1. BeTa2O6 (P42/mnm), (100) surface: r2SCAN surface energy σ 0.53 J/m²
2. tetragonal Sn₂Ge (P4₂/ncm, No. 138): HSE06 with spin-orbit coupling Eg (HSE06+SOC) 0.81 eV, E_inv (HSE06, negative for inverted bands) 0.87 eV, HSE06 topological band gap 0.00 eV
3. Sn5Ge (Ccce): r2SCAN volume 34.0 Å^3/atom
4. tetragonal Mn₇Ni₄Al₅ (P4mm, No. 99): r2SCAN (remark: metallic, and in good metals electrons carry most of the heat) average sound velocity vm 3.85 km s⁻¹, highest acoustic velocity v_max over all propagation directions 6.45 km s⁻¹, minimum acoustic velocity v_min over all propagation directions 2.47 km s⁻¹, polycrystalline specific acoustic impedance ρv_L 35.7 MRayl, minimum lattice thermal conductivity at 300 K (Cahill model) 1.12 W/m-K
5. hexagonal Tc₃Ge (P6₃/mmc, No. 194): r2SCAN formation energy per atom 0.06 eV per atom
6. orthorhombic Lu₃PtAu₂Sn₃ (Imm2, No. 44): PBEsol formation energy per atom -0.91 eV per atom
7. monoclinic Hf₅Zr₂N₂ (C2/m, No. 12), (20-3) slab: r2SCAN electron work function 3.60 eV
8. trigonal CaMg₅Bi₄ (P-3m1, No. 164): r2SCAN+rVV10 ρ_calc 5.80 g/cm3, energy relative to competing phases 2 meV atom⁻¹, cohesive energy 2.65 eV per atom
9. monoclinic NaPd₃Tl₅ (C2/m, No. 12), non-spin-polarized: r2SCAN ρ_calc 10.42 g/cm3, cohesive energy 2.81 eV per atom, D(EF) 0.447 per eV per atom
10. monoclinic Nb₂O₃F₃ (C2/c, No. 15): r2SCAN formation energy per atom -3.14 eV per atom
11. monoclinic TiSe₂S (P2₁/m, No. 11): vdW-DF-cx theoretical Eg 0.00 eV
12. Pb2BiAsF4 (P3m1): rev-vdW-DF2 ρ_calc 7.43 g/cm3, energy relative to competing phases 77 meV atom⁻¹
13. CuAlOTe (P4/nmm): r2SCAN+rVV10 spectral bandwidth of optical hyperbolicity 0.15 eV, C*ab 12, CIE L* 64, CIE a* -3, b* (yellowness/blueness) -11, smallest principal value of ħω_p 1.46 eV
14. rhombohedral SrNi₂Si (R-3m, No. 166): r2SCAN incompressibility 86 GPa
15. rhombohedral YBiO₃ (R3c, No. 161): r2SCAN ρ_calc 7.22 g/cm3, energy relative to competing phases 65 meV atom⁻¹, cohesive energy 5.52 eV per atom
16. orthorhombic strontium pyroantimonate (Sr₂Sb₂O₇) (Imma, No. 74): r2SCAN shear elastic modulus 89 GPa, elastic modulus 222 GPa
17. tetragonal Sr₃BN₃ (P4/mmm, No. 123), temperature: 900, bands: hse06, carriers: electrons, doping: 19: AMSET without the carriers' screening of phonons (r2SCAN's bands fitted to HSE06's, with spin-orbit coupling) Seebeck coefficient calculated with AMSET at 900 K and an electron concentration of 10¹⁹ cm⁻³ -297 μV/K, peak n-type thermoelectric power factor S²σ at 900 K from AMSET 2.4 μW/(cm K²), peak n-type thermoelectric power factor S²σ at 900 K along the most favorable axis, from AMSET 3.5 μW/(cm K²), thermoelectric power factor (PF) anisotropy ratio, best/worst axis, with electron doping optimised for the best axis (AMSET, T = 900 K) 1.9, peak n-type ZT at 900 K with an assumed lattice thermal conductivity 0.18
18. triclinic yttrium dititanate (Y₂Ti₂O₇) (P-1, No. 2): r2SCAN ρ_calc 4.85 g/cm3, energy relative to competing phases -24 meV atom⁻¹, cohesive energy 7.07 eV per atom [measured: Y2Ti2O7 (Fd-3m): density 5030 kg/m³]
19. monoclinic RbCuMg₃Te₄ (C2/m, No. 12): HSEsol theoretical smallest direct band-gap energy Eg,dir 2.72 eV, ρ_calc 3.93 g/cm3
20. tetragonal NbMoO₄ (P-42₁m, No. 113): r2SCAN+U shear elastic modulus 87 GPa, elastic modulus 232 GPa
21. tetragonal PdPtHg₂ (I4/mmm, No. 139): r2SCAN net spin moment 0.00 μB per atom
22. monoclinic PbHfCl₆ (C2, No. 5): r2SCAN+rVV10 volume 29.9 Å^3/atom
23. rhombohedral PtGe₂S₂ (R-3, No. 148), (10-10) slab: r2SCAN+rVV10 surface energy σ 0.95 J/m²
24. monoclinic Cu₂CdP₈ (C2/c, No. 15): Boltzmann equation in r2SCAN+rVV10 r2SCAN BTE coherent share of κ_lat at 300 K 30.55 %, mean relative phonon linewidth at 300 K (BTE, r2SCAN) 4.57 %